Computed values

BrLaO in P4/nmm by DFT (r2SCAN) (remark: without LO-TO splitting) → highest-frequency Γ mode without LO–TO splitting 455 cm-1
ZnSnSb2 in I-42d, -2% uniaxial strain along [110] by PET-MAD-S 1.6+D3(BJ) (machine-learned potential) (remark: without LO-TO splitting) → highest-frequency Γ mode without LO–TO splitting 216 cm-1
Ta3NbPd8 in C2/m by PET-OMat-S (machine-learned potential) (remark: without LO-TO splitting) → highest-frequency Γ mode without LO–TO splitting 206 cm-1
FeCu₄S₄ (iron copper sulfide) in I4̄2m, under 4.5 GPa by DFT (r2SCAN) (remark: without LO-TO splitting) → highest-frequency Γ mode without LO–TO splitting 399 cm-1